Calculations on In/Ta co-doped tetragonal ZrO2 (P42/nmc) with 12.5% In and 12.5% Ta on the cation sites (σ = 0, single SQS configuration, Zr24In4Ta4O64) with DFT-PBEsol (remark: not checked against measurements) yield a short lattice constant of the pseudocubic cell of 5.070 Å, a middle pseudocubic lattice parameter of 5.080 Å and a largest of the three pseudocubic cell lengths of 5.230 Å. With DFT (r2SCAN), we obtain for tetragonal P42/nmc Hf0.5Zr0.5O2 with Ge substituting 6.25% of the cations (on a (001) polar-phase template at +2% epitaxial strain, in its own energetically favored orientation, one Hf15Zr15Ge2O64 quasirandom configuration) (remark: not checked against measurements; the tetragonal cell is distorted, and is tetragonal only on average) a short lattice constant of the pseudocubic cell of 5.055 Å, a middle pseudocubic lattice parameter of 5.129 Å and a largest of the three pseudocubic cell lengths of 5.408 Å. Calculations on ZrO2:Gd (Pca2₁, 6.25% cation-site substitution, 1.56% of O sites vacant for charge balance) (on a (111) polar-phase template at 0% epitaxial strain, in its own energetically favored orientation, one Zr30Gd2O63 quasirandom configuration) with DFT (r2SCAN) (remark: not checked against measurements) yield a short lattice constant of the pseudocubic cell of 5.107 Å, a middle pseudocubic lattice parameter of 5.141 Å and a largest of the three pseudocubic cell lengths of 5.290 Å. With DFT (LDA), we obtain for La,Gd-codoped m-ZrO2 (P21/c), 3.12% La and 3.12% Gd per cation site, compensating V_O on 1.56% of O sites (σ = 0, single SQS configuration, Zr30LaGdO63) (remark: not checked against measurements) a short lattice constant of the pseudocubic cell of 5.107 Å, a middle pseudocubic lattice parameter of 5.207 Å and a largest of the three pseudocubic cell lengths of 5.256 Å. With DFT (r2SCAN), we obtain for tetragonal P42/nmc Hf0.5Zr0.5O2 with Ti substituting 6.25% of the cations (on a (111) polar-phase template at +1% epitaxial strain, in its own energetically favored orientation, one Hf15Zr15Ti2O64 quasirandom configuration) (remark: not checked against measurements; the tetragonal cell has distorted in this method) a short lattice constant of the pseudocubic cell of 5.046 Å, a middle pseudocubic lattice parameter of 5.098 Å and a largest of the three pseudocubic cell lengths of 5.242 Å. Calculations on the P21/c monoclinic phase of Hf0.5Zr0.5O2 with Ba dopants at 3.12% of cation sites and charge-neutralizing O vacancies at 1.56% of sites (on a (111) polar-phase template at +3% epitaxial strain, in its own energetically favored orientation, one Zr16Hf15BaO63 quasirandom configuration) with DFT (r2SCAN) (remark: not checked against measurements) yield a short lattice constant of the pseudocubic cell of 5.007 Å, a middle pseudocubic lattice parameter of 5.189 Å and a largest of the three pseudocubic cell lengths of 5.361 Å. Calculations on antipolar orthorhombic (Pbca) Hf0.5Zr0.5O2 with La on 6.25% of the cation sites and compensating vacancies on 1.56% of the O sites (clamped to the polar phase's (111) plane at 0% biaxial strain, in its own lowest orientation, one quasi-random Hf15Zr15La2O63 cell) with r2SCAN+rVV10 (remark: not checked against measurements) yield a short lattice constant of the pseudocubic cell of 5.043 Å, a middle pseudocubic lattice parameter of 5.104 Å and a largest of the three pseudocubic cell lengths of 5.272 Å. With DFT (LDA), we obtain for tetragonal (P42/nmc) HfO2 with Sr on 3.12% of the cation sites and compensating vacancies on 1.56% of the O sites (stress-free, one quasi-random Hf31SrO63 cell) (remark: not checked against measurements; the tetragonal cell is distorted, and is tetragonal only on average) a short lattice constant of the pseudocubic cell of 5.038 Å, a middle pseudocubic lattice parameter of 5.040 Å and a largest of the three pseudocubic cell lengths of 5.113 Å. With DFT-PBEsol, we obtain for vacancy-compensated Gd-doped Hf0.5Zr0.5O2 in the antipolar Pbca structure, 6.25% Gd on cation sites, 1.56% V_O on O sites (on a (001) polar-phase template at -2% epitaxial strain, in its own energetically favored orientation, one Hf15Zr15Gd2O63 quasirandom configuration) (remark: not checked against measurements) a short lattice constant of the pseudocubic cell of 4.951 Å, a middle pseudocubic lattice parameter of 5.154 Å and a largest of the three pseudocubic cell lengths of 5.261 Å. Calculations on vacancy-compensated antipolar Pbca-Hf0.5Zr0.5O2 (12.5 cation% Y, 6.25 cation% Ce, 3.12% of O sites vacant) (σ = 0, single SQS configuration, Hf13Zr13Y4Ce2O62) with DFT-PBEsol yield a short lattice constant of the pseudocubic cell of 5.091 Å, a middle pseudocubic lattice parameter of 5.136 Å and a largest of the three pseudocubic cell lengths of 5.260 Å. With DFT (r2SCAN), we obtain for tetragonal (P42/nmc) Hf0.5Zr0.5O2 with Lu on 3.12% of the cation sites and Ta on 3.12% of the cation sites (stress-free, one quasi-random Hf15Zr15LuTaO64 cell) (remark: not checked against measurements) a short lattice constant of the pseudocubic cell of 5.078 Å, a middle pseudocubic lattice parameter of 5.079 Å and a largest of the three pseudocubic cell lengths of 5.221 Å. With r2SCAN+rVV10, we obtain for HfO2 in the antipolar orthorhombic phase, space group Pbca (No. 61) (coherent with the (011) plane of the polar phase at -3% biaxial strain, in its own most stable orientation) (remark: not checked against measurements) a short lattice constant of the pseudocubic cell of 5.001 Å, a middle pseudocubic lattice parameter of 5.033 Å and a largest of the three pseudocubic cell lengths of 5.074 Å.